Computed values

crystal & system & functional & remark & result \\
\hline
amorphous SiO$_{2}$ film surface with an areal OH density of 4.1/nm² & reaction nPrCOOH → C4H7O2* + H* (by O-H scission, opening one of the surface's Si-O bonds; nPrCOOH = butanoic acid), 1.45 nm² surface unit cell & rev-vdW-DF2//r²SCAN+rVV10 & r2SCAN+rVV10 missed its lab check on barriers; one patch of a glass that a learned potential made; the slab has a lower form & barrier height measured from the adsorbed state 1.33 eV; transition-state energy referenced to the reactants at infinite separation 0.08 eV \\
Si(111) with one Cl on each top Si atom & etch step H(g) → H (on the site's own Si), with the surface's Si-Si (the named bond) parted (the first reaction of H• near the Si-Si back bond of (*Si)2SiCl2; once the site has reacted with 1 Cl2), surface unit cell of 1.15 nm² & rev-vdW-DF2//r²SCAN+rVV10 & r2SCAN+rVV10 missed its lab check on barriers; an adsorbed atom starts beneath the surface; another bond may react more easily; includes the strain of a crowded layer; semilocal DFT tends to lower or remove radicals' barriers; the path was followed in a higher electronic state & barrier height measured from the adsorbed state 0.12 eV; energy of the TS referenced to the separated reactants 0.05 eV; max_(i<j) (E$_{j}$ − E$_{i}$) along the reaction path 0.12 eV \\